Calculated properties

With r²SCAN, we obtain for Al3NP2 (P-4m2) (+1.5% uniaxial strain along [001]) an a-axis length of 3.609 Å, a c-axis lattice parameter of 15.25 Å, a volumetric mass density of 2.624 g cm⁻³, an average nearest-neighbour interatomic distance of 2.167 Å, a distance from nitrogen to the closest atom in its first coordination shell of 2.018 Å and a longest center-to-vertex distance in the N coordination polyhedron of 2.022 Å. With r²SCAN, we obtain for AuLaS₂ (Pnnm) (remark: doubtful) a directional harmonic mean hole mass ⟨1/mh*⟩⁻¹ of 0.809 m_0. With HSE06, we obtain for Ag2SbGaO4 (P-3m1) (remark: without LO-TO splitting) a maximum zone-center phonon frequency (no LO-TO splitting) of 646 1/cm. With WC, we obtain for ordered KMg₀.₅Cd₀.₅P (P4̄m2) a conduction-band effective mass of 0.15 m_0. Calculations on Al₂InP₂Sb (Cm) with PBEsol yield a compression modulus of 68 GPa. In experiments on ZnSe0.5Te0.5 (alloy, F-43m), the band gap is 2.12 eV. Calculations on ordered ZnSe₀.₅Te₀.₅ (Pmm2) with ωB97X yield a theoretical energy gap of 6.2 eV. With BLYP, we obtain for Cu₄YZn₂ (I4/mmm) (+2.25% biaxial strain in the (001) plane) a density of electronic states g(E) within roughly 0.2 eV on either side of the Fermi level of 0.455 states/eV per atom. Calculations on ordered CdS₀.₂₅Se₀.₂₅Te₀.₅ (P3m1) with LDA yield a V/N of 29 Å^3/atom. With PET-OMAD-S (machine-learned potential), we obtain for AlTi (Cmme) a V/N of 16 Å^3/atom. Calculations on Ge5Si3 (P-43m) with r²SCAN yield a theoretical energy gap of 0.6 eV. With PBEsol, we obtain for CuHfPdTi (P4mm) a θD from the mean sound velocity of 334.4 K. With LDA, we obtain for Ca₂Sb₂Sr (P3̄m1) a min. optical phonon freq. at Γ (imag. as negative) of 76.56 1/cm. Calculations on CrFe₂Si (I4/mmm) with r²SCAN (remark: doubtful) yield a largest local magnetic moment (spin contribution) of 2.038 μ_B. Calculations on As₂GaIn₅Sb₄ (C2) (+4.5% biaxial strain in the (001) plane) with r²SCAN (remark: without LO-TO splitting) yield a maximum zone-center phonon frequency (no LO-TO splitting) of 199 1/cm. Calculations on La₃RuZn₂ (P4/mmm) with PBEsol yield a compression modulus of 62 GPa. With rVV10, we obtain for AgScSe₂ (R3̄m) a theoretical energy gap of 0.8 eV.